{"formula": "beta-SiC", "case": "Mo_Si, energetically preferred configuration in each charge state", "xc": "DD-r²SCAN", "remark": "not checked against measurements", "charge-state +1 relaxation volume, Fermi level pinned to the valence band edge [Å3]": 6.0, "relaxation volume for q = +1, EF at the CBM [Å3]": 5.7, "lowest (most negative or least positive) strain derivative of the formation energy among defect orientations, (001) biaxial tension, charge state +1, Fermi level at the valence band maximum [meV/%]": -136, "max. slope of formation energy vs. (001) biaxial tensile strain across orientational variants of the defect, q = +1, EF = VBM [meV/%]": -85, "rate of change of the formation energy with uniaxial-stress tensile strain along [110], q = +1, Fermi energy at the valence band edge, lowest value over orientations [meV/%]": -72, "upper limit over orientations of the formation energy vs. tensile strain slope, uniaxial stress along [110], charge +1, Fermi energy at the valence band edge [meV/%]": -45}
{"formula": "beta-Ga2O3", "sg": "C2/m", "case": "N on O's site next to interstitial H, in its lowest form at each charge", "xc": "HSE06 hybrid DFT", "remark": "the pair may not be bound; not checked against measurements", "charge-state +2 relaxation volume, Fermi level pinned to the valence band edge [Å3]": 5.8, "relaxation volume for q = +2, EF at the CBM [Å3]": 20.7, "change in formation energy per unit tensile biaxial strain in the (001) plane for charge state +2 with the Fermi level at the valence band maximum [meV/%]": -240, "dE_f/dε (uniaxial stress ∥ [100], tensile ε > 0, q = +2, EF = E_VBM) [meV/%]": -116}
{"formula": "HfO2", "sg": "Pca21", "case": "H_i–v_O center, energetically preferred configuration in each charge state", "xc": "r2SCAN meta-GGA", "remark": "not checked against measurements", "charge-state -1 relaxation volume, Fermi level pinned to the valence band edge [Å3]": 1.1, "relaxation volume for q = -1, EF at the CBM [Å3]": -0.6, "change in formation energy per unit tensile biaxial strain in the (001) plane for charge state -1 with the Fermi level at the valence band maximum [meV/%]": -11, "dE_f/dε (uniaxial stress ∥ [100], tensile ε > 0, q = -1, EF = E_VBM) [meV/%]": 17}
{"formula": "PtAl2", "sg": "Fm-3m", "case": "C substituting for Al in an off-center position", "xc": "r2SCAN meta-GGA", "point-defect relaxation volume from a 192-site supercell calculation [Å3]": -8.3, "shortest defect–Pt distance [Å]": 2.12, "displacement of the C defect atom from its site center [Å]": 0.69, "QTAIM charge of the C defect atom [e]": -0.58}